Simulation summary

Crystal & Case & Theory & Remark & Site-averaged ²H NMR quadrupolar coupling magnitude C_Q (30 sites) [MHz] & Magnitude of the ²H NQCC C_Q, lowest of 30 sites [MHz] & ²H C_Q magnitude (max. of 30 sites) [MHz] & 1σ dispersion in the magnitude of C_Q (e²qQ/h) for ²H over 30 sites [MHz] & Average of abs(C_Q) for hydrogen-2 over the 7 sites where the O it is bound to is bonded to 2 In [MHz] & avg. absolute ²H QCC (C_Q, 7 sites, attached O bonded to 2 In + 1 Zn) [MHz] \\
\hline
amorphous indium gallium zinc oxide with an atomic ratio of In:Ga:Zn = 4:1:1 & hydroxyl's H at interstitial H (charge -1; with two electrons trapped on metals) & HSE06 on r2SCAN geometries & such values missed their lab check, which had only other elements; a learned potential made the glass; some sites may ionize in a larger cell; some sites aren't minima in HSE06; most sites include a lasting rearrangement of the glass; most sites are probably less stable than at charge +1 & 0.244 & 0.139 & 0.300 & 0.048 & 0.224 & 0.244 \\